DFT results

We ran HSE06@PBE on SnSiO4 (Ima2) and found that its calculated energy gap is 4.4 eV.

When lithium bismuthide (P63/mmc, no. 194) is calculated with HSE06@PBE, the calculated energy gap is 0.9 eV. When Li3Bi (Fm-3m) is measured, the band gap is 0.7 eV (thermal gap).

We ran r2SCAN on rubidium bromide (Pm-3m, no. 221) (+2.25% shear, axes [001] and [110]) and found that its calculated energy gap is 4.8 eV. Experiment gives unstrained RbBr (rocksalt, Fm-3m) a band gap of 7.4 eV.

We ran r2SCAN on Al4AsPSb2 (Fmm2, no. 42) and found that its calculated energy gap is 1.2 eV.